[r²SCAN+U] Mn₂CdK₃F₉ (No. 164): basal-plane hole effective mass = 16 m0
[r²SCAN+rVV10] Sn(CH₃)₂(SCN)₂ (No. 59): c-axis hole effective mass = 2.8 m0, a-axis hole mass mh,a = 3.3 m0, mh* along b = 9.2 m0
[r²SCAN+rVV10] MoRb₆P₄ (No. 186): basal-plane hole effective mass = 1.7 m0, c-axis hole effective mass = 2.4 m0
[r²SCAN+rVV10] SrBaTeSe (No. 160): basal-plane hole effective mass = 0.67 m0, c-axis hole effective mass = 1.0 m0
[DFT-r2SCAN] LiBrF₄ (No. 82): basal-plane hole effective mass = 9.2 m0, c-axis hole effective mass = 3.0 m0
[r²SCAN+U] RhFeF₆ (No. 163): basal-plane hole effective mass = 31 m0, c-axis hole effective mass = 3.1 m0
[r²SCAN+rVV10] AuAsO₂ (No. 5): hole mass 4° off the c-axis = 0.13 m0, hole effective mass at 4° from the a* axis = 1.4 m0, mh* along b = 5.6 m0
[r²SCAN+rVV10] Br2F5 (P-1): m*h (3° off [110]) = 2.1 m0, hole effective mass mh* at 4° from the (001) normal = 7.4 m0, m*h (14° off [11̄0]) = 32 m0
[DFT-r2SCAN] RuRb₃O₅ (No. 152): basal-plane hole effective mass = 46 m0
[DFT-r2SCAN] LiGe2N3 (Cmc21): c-axis hole effective mass = 1.2 m0, mh* along b = 3.4 m0, a-axis hole mass mh,a = 6.0 m0
[r²SCAN+U+rVV10] VTiTlCl₆ (No. 15): m*h (5° off [101]) = 11 m0, hole eff. mass (29° from a) = 32 m0
[r²SCAN+rVV10] PuBi₂Na₃Te₆ (No. 12): mh* along b = 7.3 m0, m*h (11° off [101̄]) = 9.2 m0, m*h (10° off [101]) = 13 m0
[DFT-r2SCAN] TiCr₂MnSe₆ (No. 146): basal-plane hole effective mass = 1.1 m0, c-axis hole effective mass = 0.64 m0
[r²SCAN+U+rVV10] CrCs₂Cl₆ (No. 186): basal-plane hole effective mass = 5.2 m0, c-axis hole effective mass = 4.5 m0
[r²SCAN+U] LiCrSi2O6 (P21/c): mh* along b = 8.6 m0, hole effective mass at 20° from the a* axis = 8.6 m0
[r²SCAN+rVV10] Cs2KAu3Bi2 (R-3m): basal-plane hole effective mass = 0.71 m0, c-axis hole effective mass = 0.52 m0
[DFT-r2SCAN] YP₃O₉ (No. 11): c-axis hole effective mass = 4.9 m0, mh* along b = 16 m0
[r²SCAN+U] Co₂Gd₂SrO₇ (No. 4): mh* along b = 0.20 m0, a-axis hole mass mh,a = 0.29 m0
[r²SCAN+rVV10] Mg5O4(OH)2 (P-3m1): basal-plane hole effective mass = 1.9 m0
[DFT-r2SCAN] ScTmGe₂O₇ (No. 5): m*h (6° off [101̄]) = 1.4 m0, m*h (12° off [101]) = 6.6 m0, mh* along b = 7.5 m0
[DFT-r2SCAN] ScAgSi₂O₆ (No. 15): hole effective mass mh* at 21° from the (001) normal = 2.8 m0, m*h (3° off [101̄]) = 16 m0, mh* along b = 24 m0
[r²SCAN+rVV10] BaMg2Sb2 (I4/mmm): basal-plane hole effective mass = 1.2 m0, c-axis hole effective mass = 0.21 m0
[r²SCAN+rVV10] Rb4HBr2Cl (P2/m): mh* along b = 3.5 m0, m*h (6° off [101̄]) = 46 m0
[DFT-r2SCAN] PbSrTl₂O₆ (No. 146): basal-plane hole effective mass = 9.3 m0, c-axis hole effective mass = 5.9 m0